We ran r2SCAN+U on Ag1 Co1 F6 In1 (P-31c, #163) and found that its bulk modulus is 51 GPa.
When Ir1 Nb6 Ru1 (Pm-3, #200) is calculated with r2SCAN, the volume-specific absorption cross-section σ_abs/V of a small sphere in H₂O (400–700 nm) is 8.9 μm²/μm³ and the volume-specific absorption cross-section σ_abs/V of a small sphere in H₂O (700–1350 nm) is 2.8 μm²/μm³.
When NaAgPtBr6 (P-31c) is calculated with r2SCAN+rVV10, the ⟨V_Bader⟩(Na) is 9.0 Å3, the ⟨V_Bader⟩(Ag) is 19.9 Å3, the ⟨V_Bader⟩(Pt) is 16.4 Å3 and the ⟨V_Bader⟩(Br) is 32.5 Å3.
When As2 P1 Sr1 (C2/m, #12) is calculated with r2SCAN, the volume-specific absorption cross-section σ_abs/V of a small sphere in H₂O (400–700 nm) is 6.6 μm²/μm³ and the volume-specific absorption cross-section σ_abs/V of a small sphere in H₂O (700–1350 nm) is 1.6 μm²/μm³.
We ran r2SCAN on Mo1 Ta1 V14 (Cmmm, #65) and found that its calculated electronic band gap is 0.00 eV.
We ran r2SCAN on YScHf2As4 (P2/m) and found that its electron occupation of the 4p subshell per arsenic atom is 3.9 and its occupied As 4p band centre relative to EF is -3.76 eV.
When Ni1 Pt3 (P-6m2, #187) is calculated with r2SCAN, the Ni atomic magnetic moment μ(Ni) is 1.13 μB.
We ran r2SCAN on O4 Pt1 Ru1 (I41md, #109) and found that its single-crystal elastic constant C11 is 508 GPa, its single-crystal elastic constant C12 is 42.1 GPa, its single-crystal elastic constant C13 is 190 GPa, its single-crystal elastic constant C33 is 580 GPa, its single-crystal elastic constant C44 is 110 GPa and its single-crystal elastic constant C66 is 20.5 GPa.